When the reaction Si-O + H2O → Si-OH + H-O of one molecule with one Si-O bond in organosilicate glass (SiCOH) with 25% of its bridges as Si-CH2-Si (Si32C16O48H32 model) (one representative site, d(Si–O) = 1.63 Å, ∠Si–O–Si = 145°, attacked Si bound to 2 O + 2 C, leaving O to 2 Si) is calculated with rev-vdW-DF2 on r²SCAN+rVV10 geometries (remark: not checked against measurements; the glass is a bond-switching model), the ΔE(free molecule + empty glass → pre-reaction complex) is -0.52 eV.
We ran DLPNO-CCSD(T)/CBS//B3LYP-D4 plus ωB97M-V/SMD solvation on the aqueous cleavage of the Si-N bond of SiF3-NHSiH3 (a cluster model of silicon nitride) by water (helped by F⁻) (3 further explicit waters, etchant at 1 mol/L, associative path) (remark: this method missed its lab check; another path, with a much lower barrier, may be taken instead; ωB97M-V's Si-N barriers are far below those from measured etch rates) and found that its Gibbs energy of activation at 25 °C taken as the largest increase from the reactants or any preceding minimum is 75.1 kJ mol⁻¹ and its base-10 logarithm of the per-bond Eyring rate in s⁻¹ at 25 °C and an etchant concentration of 1 mol L⁻¹ is -0.4.
When SiCl2 adsorbed on Co/Si-terminated CoSi2(110) is calculated with detailed balance with unit sticking on optB88-vdW//rev-vdW-DF2 (remark: the same calculation in rev-vdW-DF2 missed its lab check on binding energies), the log10(k_des/s⁻¹) at 200 °C is -5.2, the log10(k_des/s⁻¹) at 300 °C is -1.4 and the log10(k_des/s⁻¹) at 400 °C is 1.2.
When a Zn atom (bonded to 4 O; 3.52 Å from the defect) at an O vacancy holding one H (charge +1; as H on metal; the missing O was bonded to 2 In, 1 Ga and 1 Zn; nearest metals Ga at 2.0 Å, In at 2.0 Å, In at 2.5 Å, Zn at 2.8 Å and Zn at 3.5 Å) in reduced-density amorphous InGaZnO4 (ρ = 4.75 g cm⁻³) is calculated with DFT-r2SCAN (remark: not checked against measurements; a learned potential made the glass; without the cell's charged background, about 0.2 eV higher per unit of positive charge; with the core hole its sign may differ), the initial-state chemical shift of the Zn 1s binding energy from its mean in the defect-free film is 0.47 eV and the initial-state zinc 1s core-electron binding energy minus that of the same atom without the defect is 0.06 eV.
When a neutral P atom on Ge's site in hydrogen-terminated Ge(110) surface (surface cell area 1.36 nm²) is calculated with r²SCAN+rVV10 (remark: this method missed its lab check), the E_seg (layer 6 → top layer), negative if favorable is -0.06 eV, the segregation energy from the sixth atomic layer to the second atomic layer, negative if favourable is 0.01 eV, the ΔE_seg(L6→L3), negative for favourable segregation is 0.02 eV, the fourth-layer segregation energy, referenced to the sixth layer, negative if favourable is 0.00 eV and the segregation energy from the sixth atomic layer to the top atomic layer, with that site's H gone to the gas as ½ H2 (negative if favourable) is -1.20 eV.
We ran harmonic transition-state theory on r²SCAN+rVV10//rev-vdW-DF2 on cleavage of hydrogen from surface-bound COOH, with CO2 and H both staying adsorbed, on NbSi2(10-12) terminated by silicon (remark: the same calculation in rev-vdW-DF2 missed its lab check on barriers) and found that its log10 of the forward rate constant in s⁻¹ at 200 °C is 5.7, its log10 of the forward rate constant in s⁻¹ at 300 °C is 7.0 and its log10 of the forward rate constant in s⁻¹ at 400 °C is 7.9.
We ran r²SCAN+rVV10 on a lone Rh ad-atom directly on InAs(110), with no layer in between (remark: the adatom is metastable, as it's lower once it enters or rearranges the surface; it lies within the top layers, so is no ordinary adatom) and found that its shortest distance to an In atom at the most stable adsorption site is 2.59 Å, its height h at the preferred adsorption site, above the top atom of the clean surface is -0.63 Å, its net Bader charge at the lowest-energy adsorption site is -0.25 e and its magnitude of the adatom's Hirshfeld magnetic moment (spin only) at the lowest-energy site is 0.59 Bohr magnetons.
We ran scalar-relativistic MP2 on the lithium–magnesium neutral-atom pair in isolation (lowest state found, impact parameter b = 0, vs. Ecm) (remark: not checked against measurements) and found that its minimum internuclear distance at a collision energy of 1 eV is 2.132 Å, its minimum internuclear distance at a collision energy of 3 eV is 1.702 Å, its minimum internuclear distance at a collision energy of 10 eV is 1.164 Å, its minimum internuclear distance at a collision energy of 30 eV is 0.829 Å, its minimum internuclear distance at a collision energy of 100 eV is 0.570 Å and its minimum internuclear distance at a collision energy of 300 eV is 0.3559 Å.
We ran scalar-relativistic Hartree-Fock on the nitrogen–cesium neutral-atom pair in isolation (lowest electronic state found, unrestricted calculation) (remark: unlike r2SCAN's) and found that its net number of unpaired spins at a separation of 0.25 Å is 0.00 and its net number of unpaired spins at a separation of 1.8 Å is 2.
We ran transition-state theory on optB88-vdW//r²SCAN+rVV10 on the reaction MoO2Cl2 → MoO2Cl* + Cl* on amorphous TiO2 with 4.1×10¹⁴ OH/cm² (1.46 nm² slab cell, gas phase at 10 Pa) (remark: r2SCAN+rVV10 missed its lab check on sticking probabilities; one patch of a glass that a learned potential made; with estimated vibrations) and found that its log10 of the forward rate constant from the adsorbed state (s⁻¹) at 250 °C is 10.0.
When the reaction SiH3Cl* → SiH2Cl* + H* on Si-terminated MnP-type RhSi(011) (axes b < a < c) is calculated with optB88-vdW//rev-vdW-DF2 (remark: not checked against measurements), the surface reaction energy ΔE, each adsorbate in its own cell is -1.06 eV.
We ran PBE0-D3(BJ)//ωB97X-D3(BJ) on the gas-phase DEA reaction SiHClI2 + e⁻ → SiClI2 + H⁻ (remark: not checked against measurements) and found that its 0 K thermochemical threshold energy is 2.84 eV.
We ran transition-state theory on rev-vdW-DF2//r²SCAN+rVV10 on the reaction MoCl5 → MoCl4* + Cl* at a full inhibitor layer of acetylacetone (enol) (bound by Hacac → C5H7O2* + H*; 2.6 per nm²), less one molecule per cell, on bare C54 TiSi2(001) surface (1.57 nm² slab cell, gas phase at 10 Pa) (remark: not checked against measurements; from a constrained structure, not a true saddle; other bonds change too; the inhibitors move aside, over an unknown barrier; the slab has a lower form; with estimated vibrations) and found that its log kb (base 10, backward reaction, s⁻¹) at 400 °C is 6.9.
We ran LC-ωPBE-D3(BJ)/SMD//B3LYP-D4 on the aqueous cleavage of the Si-N bond of SiF3-NHSiH3 (a cluster model of silicon nitride) by water (helped by NH4⁺) (3 additional explicit water molecules, 1 M etchant, associative mechanism) (remark: this method missed its lab check; the change with temperature is unreliable; ωB97M-V's Si-N barriers are far below those from measured etch rates) and found that its base-10 logarithm of the per-bond Eyring rate in s⁻¹ at 80 °C and an etchant concentration of 1 mol L⁻¹ is 6.3.
We ran HSE06 on r²SCAN geometries on an O atom (bonded to 3 Ga at 1.83 to 1.91 Å) (the lower in coupling of 2 such) in glassy Ga2O3 (pristine, quenched model 2) (remark: such values missed their lab check; a learned potential made the glass) and found that its C_Q(¹⁷O) is 5.82 MHz.
We ran DFT-r2SCAN on the 90-degree Shockley partial in GaAs (F-43m) (Burgers vector 1/6⟨112⟩, line along ⟨110⟩, glide plane (111), core structure: glide set, with the single-period reconstruction, dipole array with cores 20 Å apart) (remark: not checked against measurements; the cell has little or no gap, so it may not be converged) and found that its mean core energy of the As and Ga cores for a core radius of one Burgers vector is 0.228 eV/Å and its total energy per unit length of dislocation line, E_core + Eel + ESF, As/Ga core average is 0.599 eV/Å.
When Cu3Au-type NaPb3 (r²SCAN geometry) is calculated with LAK, the G/A (ballistic) across (001) is 0.682 ×10¹⁵ S/m², the G/A (ballistic) across (110) is 0.737 ×10¹⁵ S/m² and the G/A (ballistic) across (111) is 0.751 ×10¹⁵ S/m².
When a Zn atom (with a share of the trapped electrons; neighbours O at 1.89, 2.01 and 2.03 Å; nearest metal In at 2.64 Å; 3.81 Å from the defect) at interstitial H (charge -1; as a hydroxyl; nearest metals Ga at 2.4 Å, Ga at 2.5 Å, In at 2.6 Å, Zn at 3.0 Å and In at 3.1 Å) in amorphous phase of In-Ga-Zn-O with 5:1:3 cation stoichiometry is calculated with LAK on r²SCAN geometries (remark: such values missed their lab check; a learned potential made the glass; it may ionize in a larger cell; metals trap two of the electrons, and in HSE06 such forms are almost never as stable as charge +1; includes a lasting rearrangement of the glass), the ⁶⁷Zn C_Q is -22.6 MHz and the asymmetry parameter η of the electric field gradient tensor is 0.57.
When a Zn atom (bonded to 5 O at 1.92 to 2.32 Å) in amorphous phase of In-Ga-Zn-O with 1:2:1 cation stoichiometry (pristine, quenched model 2) is calculated with HSE06 on r²SCAN geometries (remark: such values missed their lab check; a learned potential made the glass), the ⁶⁷Zn C_Q is 28.7 MHz.
We ran DFT-PBEsol on rutile TiO2 with 2 Ti replaced by Ga and 1 by W in a supercell of 8 formula units (most favorable arrangement found, C2 symmetry, no external stress) (remark: not checked against measurements) and found that its ω_min of the optical phonons at Γ (24-atom cell, nonanalytic term excluded) is 60 cm⁻¹ and its highest optical phonon frequency at q = 0 (24-atom cell, no non-analytical correction) is 861 cm⁻¹.
We ran DFT-r2SCAN on MoP (P-6m2) (WC structure, under uniaxial tensile stress along [10-10]) and found that its tensile stress (true) at 1% extension is 2.96 GPa, its tensile stress (true) at 2.5% extension is 7.12 GPa, its tensile stress (true) at 5% extension is 13.4 GPa, its tensile stress (true) at 7.5% extension is 19.0 GPa, its tensile stress (true) at 10% extension is 23.8 GPa and its tensile stress (true) at 12.5% extension is 27.8 GPa.
We ran transition-state theory on r²SCAN+rVV10 on a single Cu adatom on the W(110) surface whose outermost layer is one-quarter Sn (remark: not checked against measurements; the added element's arrangement is assumed) and found that its rate constant k_hop(25 °C) per path, easiest direction is 0.077 s⁻¹, its rate constant k_hop(100 °C) per path, easiest direction is 43 s⁻¹, its rate constant k_hop(250 °C) per path, easiest direction is 59000 s⁻¹ and its rate constant k_hop(400 °C) per path, easiest direction is 3.2e+06 s⁻¹.
We ran ωB97X-D3(BJ) on gaseous Ge(CH2Ph)Cl3⁻ (doublet, anion of: (benzyl)trichlorogermane) and found that its zero point energy (ZPE) is 3.336 eV.
When Ca/Ti co-substituted wurtzite GaN with cation-site fractions of 8.33% Ca and 8.33% Ti ((0001) growth plane, +2% biaxial strain, disorder represented by a single quasi-random Ga40Ca4Ti4N48 supercell) is calculated with r²SCAN+rVV10 (remark: not checked against measurements), the unit-cell edge length a is 3.304 Å and the lattice parameter c is 5.130 Å.